With DFT-LDA, we obtain for MgZn4S5 [R3m] (+3% biaxial strain in the (0001) plane) a harmonic average of the effective mass of holes over crystal directions of 0.463 m0, a strain energy E_s of 15.47 meV atom⁻¹ and a mean in-plane stress σ_∥ (positive = tensile) of 4.302 GPa.

Calculations on SnPbGeSi3N8 [Pm] (+2% biaxial strain in the (001) plane) with DFT (PBE) (remark: doubtful) yield a harmonic average of the effective mass of holes over crystal directions of 1.990 m0.

With GLLB-SC, we obtain for Si2GeN4 [P2_1/m] a harmonic average of the effective mass of holes over crystal directions of 1.246 m0.

With GLLB-SC, we obtain for SnZr3SSe7 [P3m1] a harmonic average of the effective mass of holes over crystal directions of 0.344 m0.

With r2SCAN+D3(BJ), we obtain for Sn5ZnO6 [Pmm2] ([010] axis strained uniaxially by -1%) (remark: doubtful: the gap is so narrow that the bands may be inverted) a harmonic average of the effective mass of holes over crystal directions of 0.739 m0.

Calculations on LiAgF2 [Cm] (-2.4% uniaxial strain along [100]) with DFT (PBEsol) (remark: doubtful: the differences between the cells may be largely numerical noise or rounding) yield a harmonic average of the effective mass of holes over crystal directions of 5.958 m0.

When unstrained TiO2 (anatase, I41/amd) is measured, the hole mass is 0.8 m_e (298 K). Calculations on titania [I4_1/amd] (keeping the HfO2 lattice) with LDA (VWN) yield a harmonic average of the effective mass of holes over crystal directions of 1.053 m0.

Calculations on a two-dimensional structure of ZrSSe (biaxial in-plane strain ε = +0.8%) with DFT (PBEsol) yield a harmonic average of the effective mass of holes over crystal directions of 0.197 m0, a strain energy E_s of 1.264 meV atom⁻¹ and an average in-plane stress σ_2D (+ tensile, − compressive) of 0.681 N/m.

With DFT (PBEsol), we obtain for CdZnS2 [R3m] (-2.4% strain along the [0001] axis, no transverse cell relaxation) a harmonic average of the effective mass of holes over crystal directions of 0.330 m0, a strain energy E_s of 5.451 meV atom⁻¹ and a tension-positive uniaxial stress of -3.040 GPa.

With revTPSS, we obtain for In3GaS6 [R3] (biaxial ε_∥ = -3%, (0001) plane) a harmonic average of the effective mass of holes over crystal directions of 0.585 m0, a strain energy E_s of 19.98 meV atom⁻¹ and a mean in-plane stress σ_∥ (positive = tensile) of -4.984 GPa.

Calculations on phosphorus triiodide [R-3] (under an applied pressure of 2 GPa) with rev-vdW-DF2 yield a harmonic average of the effective mass of holes over crystal directions of 0.670 m0.

With DFT-LDA, we obtain for cubic BaTiO3 [Pm-3m] (+2% biaxial strain in the (111) plane, other dimensions held) a harmonic average of the effective mass of holes over crystal directions of 1.176 m0.